{"formula": "Re–H bond in gas-phase ReH", "xc": "B2GP-PLYP-D3(BJ)//ωB97X-D3(BJ)", "remark": "not checked against measurements", "bond dissociation energy (BDE) at 0 K [eV]": 2.03}
{"formula": "the gas-phase dissociation nOctSH → CH3CH2CH2CH2CH2CH2CH2 + CH2SH", "case": "parent molecule: 1-octanethiol", "xc": "CCSD(T)//ωB97X-D3(BJ)", "remark": "not checked against measurements", "bond dissociation energy (BDE) at 0 K [eV]": 3.54}
{"formula": "gas-phase dissociation Mg(thd)2 → Mg(thd) + thd", "case": "thd: 2,2,6,6-tetramethyl-3,5-heptanedionato", "xc": "PBE0-D3(BJ)//ωB97X-D3(BJ)", "remark": "not checked against measurements", "bond dissociation energy (BDE) at 0 K [eV]": 5.36}
{"formula": "cleavage of the NbO(OH)–OH bond in gas-phase NbO(OH)2", "xc": "CCSD(T)//ωB97X-D3(BJ)", "remark": "not checked against measurements; some of this molecule's thresholds have a large triples correction", "bond dissociation energy (BDE) at 0 K [eV]": 5.43}
{"formula": "gas-phase dissociation Si2Me6 → SiMe3 + SiMe3", "xc": "CCSD(T)//ωB97X-D3(BJ)", "remark": "not checked against measurements", "bond dissociation energy (BDE) at 0 K [eV]": 3.44}
{"formula": "cleavage of the ZrF2–OH bond in gas-phase ZrF2(OH)", "xc": "r2SCAN-D4//ωB97X-D3(BJ)", "remark": "not checked against measurements; a ground state's spin is unsure", "bond dissociation energy (BDE) at 0 K [eV]": 5.62}
{"formula": "H atom loss from gaseous Nb(O)H to form NbO", "xc": "r2SCAN-D4//ωB97X-D3(BJ)", "remark": "not checked against measurements", "bond dissociation energy (BDE) at 0 K [eV]": 2.67}
{"formula": "the gas-phase dissociation SnMe3(NMe2) → SnMe2(NMe2) + CH3", "xc": "PBE0-D3(BJ)//ωB97X-D3(BJ)", "remark": "not checked against measurements", "bond dissociation energy (BDE) at 0 K [eV]": 2.69}
{"formula": "the gas-phase dissociation AlBrI2 → AlBrI + I", "xc": "CCSD(T)//ωB97X-D3(BJ)", "remark": "not checked against measurements", "bond dissociation energy (BDE) at 0 K [eV]": 3.34}
{"formula": "gas-phase dissociation AuCl(CNMe) → AuCl + CNMe", "case": "CNMe: methyl isocyanide", "xc": "CCSD(T)//ωB97X-D3(BJ)", "remark": "not checked against measurements", "bond dissociation energy (BDE) at 0 K [eV]": 2.82}
{"formula": "Br atom loss from gaseous AsBr3 to form AsBr2", "xc": "ωB97M-V//ωB97X-D3(BJ)", "remark": "not checked against measurements", "bond dissociation energy (BDE) at 0 K [eV]": 2.44}
{"formula": "gas-phase dissociation IrCp(CO)(SMe2) → IrCp(CO) + Me2S", "xc": "r2SCAN-D4//ωB97X-D3(BJ)", "remark": "not checked against measurements; a ground state's spin is unsure", "bond dissociation energy (BDE) at 0 K [eV]": 2.15}
{"formula": "Br atom loss from gaseous MoCl4Br to form MoCl4", "xc": "r2SCAN-D4//ωB97X-D3(BJ)", "remark": "not checked against measurements", "bond dissociation energy (BDE) at 0 K [eV]": 1.50}
{"formula": "the gas-phase dissociation V(NMe2)3 → V(NMe2)2 + NMe2", "xc": "r2SCAN-D4//ωB97X-D3(BJ)", "remark": "not checked against measurements", "bond dissociation energy (BDE) at 0 K [eV]": 3.02}
{"formula": "cleavage of the MoBr(CO)2–CO bond in gas-phase MoBr(CO)3", "xc": "PBE0-D3(BJ)//ωB97X-D3(BJ)", "remark": "not checked against measurements; a ground state's spin is unsure", "bond dissociation energy (BDE) at 0 K [eV]": 2.00}
{"formula": "Sr–F bond in gas-phase SrF", "xc": "PBE0-D3(BJ)//ωB97X-D3(BJ)", "remark": "not checked against measurements", "bond dissociation energy (BDE) at 0 K [eV]": 5.53}
{"formula": "the gas-phase dissociation ZrCl4(OMe2) → ZrCl3(OMe2) + Cl", "xc": "PBE0-D3(BJ)//ωB97X-D3(BJ)", "remark": "not checked against measurements", "bond dissociation energy (BDE) at 0 K [eV]": 4.67}
{"formula": "F atom loss from gaseous NiOF to form NiO", "xc": "ωB97M-V//ωB97X-D3(BJ)", "remark": "not checked against measurements; the double hybrid and the other functionals disagree", "bond dissociation energy (BDE) at 0 K [eV]": 4.51}
{"formula": "H atom loss from gaseous GeH3Cl to form GeH2Cl", "xc": "ωB97M-V//ωB97X-D3(BJ)", "remark": "not checked against measurements", "bond dissociation energy (BDE) at 0 K [eV]": 3.48}
{"formula": "Cl atom loss from gaseous SnFCl3 to form SnFCl2", "xc": "ωB97M-V//ωB97X-D3(BJ)", "remark": "not checked against measurements", "bond dissociation energy (BDE) at 0 K [eV]": 3.56}
{"formula": "Cl atom loss from gaseous WOCl4 to form WOCl3", "xc": "CCSD(T)//ωB97X-D3(BJ)", "remark": "not checked against measurements; some of this molecule's thresholds have a large triples correction", "bond dissociation energy (BDE) at 0 K [eV]": 2.87}
{"formula": "gas-phase dissociation dmp → CH2NMe2 + C2H4", "case": "parent molecule: 3-dimethylaminopropyl radical", "xc": "ωB97M-V//ωB97X-D3(BJ)", "remark": "not checked against measurements", "bond dissociation energy (BDE) at 0 K [eV]": 0.59}
{"formula": "gas-phase dissociation SnCl3(NHtBu) → SnCl2(NHtBu) + Cl", "xc": "PBE0-D3(BJ)//ωB97X-D3(BJ)", "remark": "not checked against measurements", "bond dissociation energy (BDE) at 0 K [eV]": 3.48}
{"formula": "gas-phase dissociation SnMe2(OH)2 → SnMe2(OH) + OH", "xc": "r2SCAN-D4//ωB97X-D3(BJ)", "remark": "not checked against measurements", "bond dissociation energy (BDE) at 0 K [eV]": 3.88}
{"formula": "cleavage of the RuO2–OH bond in gas-phase RuO2(OH)", "xc": "PBE0-D3(BJ)//ωB97X-D3(BJ)", "remark": "not checked against measurements", "bond dissociation energy (BDE) at 0 K [eV]": 3.25}
{"formula": "O atom loss from gaseous WO2I2 to form WOI2", "xc": "r2SCAN-D4//ωB97X-D3(BJ)", "remark": "not checked against measurements", "bond dissociation energy (BDE) at 0 K [eV]": 7.25}
{"formula": "the gas-phase dissociation MoOBr2 → MoOBr + Br", "xc": "ωB97M-V//ωB97X-D3(BJ)", "remark": "not checked against measurements", "bond dissociation energy (BDE) at 0 K [eV]": 3.73}
{"formula": "Zr–F bond in gas-phase ZrF", "xc": "CCSD(T)//ωB97X-D3(BJ)", "remark": "not checked against measurements; a ground state's spin is unsure; an atom's spin-orbit lowering may be too small", "bond dissociation energy (BDE) at 0 K [eV]": 6.43}
{"formula": "Cl atom loss from gaseous GeCl2Br2 to form GeClBr2", "xc": "ωB97M-V//ωB97X-D3(BJ)", "remark": "not checked against measurements", "bond dissociation energy (BDE) at 0 K [eV]": 3.68}
{"formula": "Cl atom loss from gaseous GaFCl to form GaF", "xc": "CCSD(T)//ωB97X-D3(BJ)", "remark": "not checked against measurements", "bond dissociation energy (BDE) at 0 K [eV]": 1.79}
{"formula": "gas-phase dissociation BeMe → Be + CH3", "xc": "CCSD(T)//ωB97X-D3(BJ)", "remark": "not checked against measurements", "bond dissociation energy (BDE) at 0 K [eV]": 2.07}
{"formula": "gas-phase dissociation AlMe2(SH) → AlMe2 + SH", "xc": "CCSD(T)//ωB97X-D3(BJ)", "remark": "not checked against measurements", "bond dissociation energy (BDE) at 0 K [eV]": 4.22}